crystal	case	functional	remark	result
a regular O atom (as a self-trapping site) near the interface of amorphous Al2O3 on amorphous InGa3Zn2O8	5.8 Å into the amorphous InGa3Zn2O8 from interface 1, at a site bonded to 1 Ga + 2 In	TASK	one site in one model; shallow levels aren't counted	lowest-formation-energy charge state across the whole amorphous InGa3Zn2O8 band gap 0.00 e
amorphous Ga-Zn mixed oxide with a molar Ga-to-Zn ratio of 1:2	Zn atom (bonded to 5 O; 3.14 Å from the defect) at interstitial H (charge -1; as H on metal; nearest metals Zn at 1.6 Å, Zn at 1.7 Å, Zn at 2.3 Å, Zn at 2.5 Å and Ga at 2.9 Å)	r2SCAN	not checked against measurements; a learned potential made the glass; usually not the lowest form at this charge; without the cell's charged background, about 0.2 eV higher per unit of positive charge; with the core hole its sign may differ	initial-state contribution to the Zn 1s binding energy shift from the average over Zn atoms in the defect-free film -0.19 eV; defect-induced initial-state shift in the Zn 1s binding energy of the same atom 0.03 eV
near-interface Si dangling bond (three N neighbours) with an extra Cl, Si3N4 on polar-face Al0.25Ga0.75N	a-Si3N4/Al0.25Ga0.75N(000-1) N-face, interface 2, 5.1 Å into the a-Si3N4	HSE06	one site in one model; shallow levels aren't counted; a lower structure may be missing	thermodynamically stable charge state for all Fermi levels in the Al0.25Ga0.75N gap 0.00 e
substrate-free Hf0.5Zr0.5O2 film 5 cation layers thick, cut parallel to the (101) plane of the tetragonal P42/nmc crystal	indices based on a 3.6 × 3.6 × 5.2 Å unit cell, layered Hf/Zr ordering, 5 adsorbed H2O per face, 45 Å² surface cell	r2SCAN+rVV10	this method missed its lab check; the bare film is only metastable; it may have no barrier to the lower form; only metastable	ΔE per adsorbed H2O with respect to the clean film (negative when adsorption is favored) -1.164 eV